| compound | space group | case | method | remark | result |
|---|---|---|---|---|---|
| Ga₂AlIn₃N₆ | #157 | - | AM05 | doubtful: it includes the strain energy of another functional's geometry | excess enthalpy over a mechanical mixture of P3m1 InGaN₂ and P3m1 InAlN₂ -1.237 meV per atom |
| Ag₂Mg | #71 | - | LDA | - | aggregate shear-wave velocity V_S 1.863 km/s; Debye temperature derived from elastic moduli 245.2 K |
| WTa | - | film, in (100) orientation,, thickness ~11 Å, Ru replacing the outermost W atoms | rev-vdW-DF2 | - | density of states N(E) averaged over approximately E_F ± 0.2 eV 0.860 states/eV per atom |
| PdCdLi₂ | #225 | neutral vacancy on the Li sublattice, simulation box of 32 atoms | r²SCAN | - | density of states N(E) averaged over approximately E_F ± 0.4 eV 0.303 states/eV per atom |
| In₂Cu₂S₃Se | #5 | neutral vacancy on the S sublattice (site 1 of 2), 32-atom cell, μ_i = μ_i(pure element) | LDA | - | E_form 2.32 eV |
| dibarium nitride (Ba₂N) | #166 | (112̄0)-oriented surface, film thickness 3.9 Å | PBEsol | - | surface energy γ 0.23 J m⁻² |
| PbMgO₂ | #129 | neutral vacancy on the Pb sublattice, simulation box of 32 atoms | PBEsol | - | mean radial shift ⟨Δr⟩ of the defect's first neighbours (negative if inward) 0.242 Å; maximum change in position of a host atom 0.243 Å |
| Al₆NiCoRu | #156 | - | PBEsol | - | V/N 15.3 Å³/atom |
| ZrCs₂PAs | #71 | - | LDA | doubtful: it includes the strain energy of another functional's geometry | formation enthalpy -0.27 eV per atom |
| Al4SbPAs2 | Pm | - | PBEsol | - | V/N 23.7 Å³/atom |
| BiSbTe₃ | #11 | two-dimensional crystal, number of layers: 2 | HSE06@PBE | - | calculated electronic band gap 0.71 eV |
| Ge₂SiN₄ | #11 | O-on-N substitution (site 1 of 4), 1 in every 16 substituted | PBE | - | calculated width of the largest electronic gap close to E_F 2.114 eV; calculated E_LUMO − E_HOMO 0.000 eV |
| delta-titanium hydride | #225 | (110)-oriented surface, film thickness 7.8 Å | PBEsol | - | work function φ 3.22 eV |
| W₂NbTaS₈ | - | Cl-on-S substitution (next to 1 Nb, 1 Ta and 1 W) in a sheet, 1 in every 24 substituted | r²SCAN+SOC | doubtful: it includes the strain energy of another functional's geometry | ΔE_sub -0.52 eV |
| W3MoSe8 | P-6m2 | neutral Se vacancy (site 1 of 4), 36-atom cell | r²SCAN+D3(BJ) | - | calculated width of the largest electronic gap close to E_F 0.793 eV; calculated E_LUMO − E_HOMO 0.793 eV |
| IrTiSi₂ | #26 | - | PBE | - | density of states N(E) averaged over approximately E_F ± 0.2 eV 0.625 states/eV per atom |
| Ge₉Si₅ | #8 | neutral Si on the Ge site (site 7 of 9), 42-atom simulation cell, Ge-rich chemical potentials | PW91 | doubtful: it includes the strain energy of another functional's geometry | E_form -0.22 eV |
| Pt₃Pd | #221 | - | PBE | - | V/N 15.5 Å³/atom |
| Sn₃TiS₈ | #166 | Bi-on-Sn substitution, 1 in every 6 substituted | r²SCAN | - | cell parameter a 7.478 Å; c-axis length 17.57 Å; average nearest-neighbor distance at the 6-coordinate dopant site 2.710 Å; per-atom volume change ΔV/V_0 2.249 % |
| InGaScY₃N₆ | #8 | - | PBEsol | doubtful: the cell and its end members may not have kept one structure | excess enthalpy over a mechanical mixture of Cm Y₃Sc₂InN₆ and Cm Y₃Ga₂InN₆ -4.003 meV per atom |
| CuSnO₂ | #99 | two-dimensional crystal, number of layers: 2 | PBE+D3(BJ) | - | energy of cleavage 0.43 J m⁻² |
| orthorhombic perovskite magnesium metagermanate | - | (100)-oriented surface, film thickness 7.7 Å | PBEsol+D3(BJ) | - | electron affinity (EA) 4.49 eV |
| CsCl-type ruthenium monosilicide | #221 | (110)-oriented surface, film thickness 8.3 Å | PBEsol | doubtful: it includes the strain energy of another functional's geometry | surface energy γ 2.01 J m⁻² |
| Zr₂N | #136 | (100)-oriented surface, film thickness 10.7 Å | SevenNet-0 (machine-learned potential) | - | surface energy γ 1.70 J m⁻² |
| InGaSb2 | P3m1 | - | PBEsol | - | bulk modulus B 46 GPa |
| Zn₉Te₈Cl | #8 | near configuration | r²SCAN | doubtful | pair interaction energy E_int (negative values indicate attraction) -1.834 eV |
| ordered Sc₀.₅Al₀.₅N | #166 | - | PBEsol | - | formation enthalpy -1.67 eV per atom |
| AlInCu₂O₄ | #12 | - | PBEsol | - | cell parameter a 11.52 Å; unit-cell edge length b 3.053 Å; c-axis length 5.425 Å; mass per unit volume 5.855 g cm⁻³; average nearest-neighbor distance ⟨d_NN⟩ 1.887 Å; β angle of the conventional unit cell 98.25 ° |
| GeSb₂S₄ | #160 | Sn-on-Sb substitution (site 1 of 2), 1 in every 8 substituted | LDA | - | calculated width of the largest electronic gap close to E_F 0.205 eV; calculated E_LUMO − E_HOMO 0.000 eV |
| ScTaGa2As2 | F222 | - | PBE | - | density of states N(E) averaged over approximately E_F ± 0.4 eV 0.427 states/eV per atom |
| galena (PbS) | Fm-3m | P substituting for S, 1 in 16 | PET-OMAD-S (machine-learned potential) | - | ΔE_sub 1.51 eV |
| ZrSeTe | P3m1 | sheet, 2 layers | PBE+D3(BJ) | - | density of states N(E) averaged over approximately E_F ± 0.2 eV 0.254 states/eV per atom |